Computed values

crystal  symmetry  theory  remark  antiferromagnetic ordering temperature [K]  magnon bandwidth [meV]
Zr2Cr2Si2C  C2/m, monoclinic  r²SCAN  The state that began with all its spins parallel has moments of quite other sizes, and lies 70 meV per spin above this order in r2SCAN, which is far less than in the model. So its spins don't follow the model, and none of these values can be relied on  351  372